DFT results

With DFT-PBE, we obtain for a neutral missing Hf atom (v_Hf) in HfZrTiN3 [P3m1, trigonal] (periodic cell with 24 atoms) a mean outward shift of the defect site's first shell of neighbours of 0.096 Å and a largest shift of a host atom of 0.132 Å.

With DFT-PBE, we obtain for a neutral In-on-Li antisite (In_Li) (next to 4 In and 4 Li) in Li2PdIn [F-43m, cubic] (periodic cell with 32 atoms) a mean outward shift of the defect site's first shell of neighbours of 0.087 Å and a largest shift of a host atom of 0.100 Å.

Calculations on a neutral missing Si atom (v_Si) (site 2 of 5) in ordered Ge0.5Si2.5N4 [Pm, monoclinic] (periodic cell with 28 atoms) with DFT-r2SCAN yield a mean outward shift of the defect site's first shell of neighbours of 0.097 Å and a largest shift of a host atom of 0.252 Å.

Calculations on a neutral missing O atom (v_O) (site 2 of 6) in Hf2ZrMoO8 [Amm2, orthorhombic] (periodic cell with 24 atoms) with DFT-PBE yield a mean outward shift of the defect site's first shell of neighbours of -0.106 Å and a largest shift of a host atom of 0.533 Å.

Calculations on a neutral Ge-on-Sb antisite (Ge_Sb) (site 2 of 2) in GeSb2S4 [R3m, rhombohedral] (periodic cell with 28 atoms) with rev-vdW-DF2 yield a mean outward shift of the defect site's first shell of neighbours of -0.033 Å and a largest shift of a host atom of 0.139 Å.

Calculations on a neutral missing In atom (v_In) in ordered Sc0.4In0.2Al0.4N [R-3m, rhombohedral] (periodic cell with 40 atoms) with DFT-PBEsol yield a mean outward shift of the defect site's first shell of neighbours of 0.086 Å and a largest shift of a host atom of 0.098 Å.

With DFT-PBE, we obtain for a neutral missing Sn atom (v_Sn) in Nb6InSn [Pm-3, cubic] (periodic cell with 32 atoms) a mean outward shift of the defect site's first shell of neighbours of -0.048 Å and a largest shift of a host atom of 0.048 Å.

With DFT-PBEsol, we obtain for a neutral missing O atom (v_O) (next to 1 W) in ordered PbMo0.5W0.5O4 [I-4, tetragonal] (periodic cell with 24 atoms) a mean outward shift of the defect site's first shell of neighbours of -0.168 Å and a largest shift of a host atom of 0.664 Å.

Calculations on a neutral missing Al atom (v_Al) (11-fold site) in Pt2Al3 [P-3m1, trigonal] (periodic cell with 30 atoms) with DFT-PBEsol yield a mean outward shift of the defect site's first shell of neighbours of -0.044 Å and a largest shift of a host atom of 0.167 Å.

Calculations on a neutral Ga-on-Te antisite (site 1 of 2) in Ga4Te2SeS [P3m1] (32-atom cell) with PBE+D3(BJ) yield a mean outward shift of the defect site's first shell of neighbours of -0.179 Å and a largest shift of a host atom of 0.180 Å.

Calculations on a neutral missing N atom (v_N) in TaW2N3 [R32, rhombohedral] (periodic cell with 24 atoms) with DFT-r2SCAN yield a mean outward shift of the defect site's first shell of neighbours of -0.023 Å and a largest shift of a host atom of 0.071 Å.

Calculations on a neutral missing O atom (v_O) in La2O3 [P6/mmm, hexagonal] (biaxial ε_∥ = +2% on (0001), 30 atoms/cell) with DFT-PBEsol yield a mean outward shift of the defect site's first shell of neighbours of 0.115 Å and a largest shift of a host atom of 0.120 Å.

With DFT (LDA), we obtain for a neutral Ba vacancy in cubic BaTiO3 [Pm-3m] (40-atom cell) a mean outward shift of the defect site's first shell of neighbours of 0.037 Å and a largest shift of a host atom of 0.062 Å.

With DFT-PBEsol, we obtain for a neutral Ce-on-Zr antisite (Ce_Zr) in Ce2ZrS6 [P-3m1, trigonal] (periodic cell with 36 atoms) a mean outward shift of the defect site's first shell of neighbours of 0.099 Å and a largest shift of a host atom of 0.130 Å.

Calculations on a neutral missing vanadium atom (Va_V) (site 1 of 2) in ordered Hf0.5Ti0.5VO4 [Cmm2, orthorhombic] (periodic cell with 24 atoms) with DFT-PBEsol yield a mean outward shift of the defect site's first shell of neighbours of 0.156 Å and a largest shift of a host atom of 0.308 Å.

Calculations on a neutral missing P atom (v_P) (site 1 of 3) in In3P2As [C222, orthorhombic] (periodic cell with 24 atoms) with DFT-PBE yield a mean outward shift of the defect site's first shell of neighbours of -0.132 Å and a largest shift of a host atom of 0.475 Å.

With DFT-PBE, we obtain for a neutral Ta vacancy in TiTaRu2 [P4/mmm] (32-atom cell) a mean outward shift of the defect site's first shell of neighbours of -0.014 Å and a largest shift of a host atom of 0.104 Å.

With DFT-PBE, we obtain for a neutral Ti-on-Zr antisite (Ti_Zr) in ordered Hf0.25Zr0.5Ti0.25O2 [P-42m, tetragonal] (periodic cell with 24 atoms) a mean outward shift of the defect site's first shell of neighbours of -0.015 Å and a largest shift of a host atom of 0.186 Å.

Calculations on a neutral missing C atom (v_C) (site 5 of 8) in ordered HfTa1.5Nb1.5C4 [P1, triclinic] (periodic cell with 32 atoms) with DFT-r2SCAN yield a mean outward shift of the defect site's first shell of neighbours of 0.065 Å and a largest shift of a host atom of 0.096 Å.

Calculations on a neutral missing O atom (v_O) in K2CaC2O6 [C2/m, monoclinic] (periodic cell with 33 atoms) with DFT-r2SCAN yield a mean outward shift of the defect site's first shell of neighbours of -0.296 Å and a largest shift of a host atom of 0.364 Å.

Calculations on a neutral missing Ni atom (v_Ni) (next to 1 Au, 3 Cu, 6 Ni and 4 Sn) in Ni4AuCuSn2 [R-3m, rhombohedral] (periodic cell with 32 atoms) with DFT-r2SCAN yield a mean outward shift of the defect site's first shell of neighbours of -0.020 Å and a largest shift of a host atom of 0.268 Å.

With DFT-PBE, we obtain for a neutral missing As atom (v_As) in ThCr2Si2-type BaPd2As2 [I4/mmm, tetragonal] (periodic cell with 25 atoms) a mean outward shift of the defect site's first shell of neighbours of 0.490 Å and a largest shift of a host atom of 0.606 Å.

Calculations on a neutral missing N atom (v_N) in rock-salt HfN (periodic cell with 32 atoms) with DFT-PBE yield a mean outward shift of the defect site's first shell of neighbours of -0.009 Å and a largest shift of a host atom of 0.028 Å.

Calculations on a neutral missing Se atom (v_Se) in Zn3S2Se [R3m, rhombohedral] (periodic cell with 24 atoms) with DFT-PBEsol yield a mean outward shift of the defect site's first shell of neighbours of -0.237 Å and a largest shift of a host atom of 0.471 Å.

Calculations on a neutral Ni-on-Co antisite (Ni_Co) in CoNiCu [P3m1, trigonal] (periodic cell with 27 atoms) with DFT-PBE yield a mean outward shift of the defect site's first shell of neighbours of 0.004 Å and a largest shift of a host atom of 0.011 Å.

Calculations on a neutral missing Zn atom (v_Zn) in zincite (ZnO) (periodic cell with 36 atoms) with DFT-PBE yield a mean outward shift of the defect site's first shell of neighbours of 0.217 Å and a largest shift of a host atom of 0.280 Å.

Calculations on a neutral Sc vacancy in AuCu3-type ScIn3 [Pm-3m] (32-atom cell) with DFT-PBEsol yield a mean outward shift of the defect site's first shell of neighbours of -0.063 Å and a largest shift of a host atom of 0.063 Å.

Calculations on a neutral missing O atom (v_O) (site 2 of 6) in Pb3ZrTi2O9 [P4mm, tetragonal] (periodic cell with 30 atoms) with DFT-PBEsol yield a mean outward shift of the defect site's first shell of neighbours of 0.248 Å and a largest shift of a host atom of 0.248 Å.

Calculations on a neutral Ti-on-Sr antisite (Ti_Sr) (site 1 of 2) in BaSr2Ti2SnO9 [P3m1, trigonal] (periodic cell with 30 atoms) with DFT-PBE yield a mean outward shift of the defect site's first shell of neighbours of -0.010 Å and a largest shift of a host atom of 0.475 Å.

With DFT-r2SCAN, we obtain for a neutral Al-on-Co antisite (Al_Co) (6-fold site) in Co2Al5 [P63/mmc, hexagonal] (periodic cell with 28 atoms) a mean outward shift of the defect site's first shell of neighbours of 0.111 Å and a largest shift of a host atom of 0.115 Å.

Calculations on a neutral Zr-on-Ti antisite (Zr_Ti) in ordered Hf0.25Zr0.5Ti0.25N [Pmm2, orthorhombic] (periodic cell with 32 atoms) with DFT-r2SCAN yield a mean outward shift of the defect site's first shell of neighbours of 0.040 Å and a largest shift of a host atom of 0.042 Å.

Calculations on a neutral missing N atom (v_N) (next to 4 Si) in ordered Sn0.5Si2.5N4 [R-3m, rhombohedral] (periodic cell with 28 atoms) with DFT-r2SCAN yield a mean outward shift of the defect site's first shell of neighbours of 0.062 Å and a largest shift of a host atom of 0.119 Å.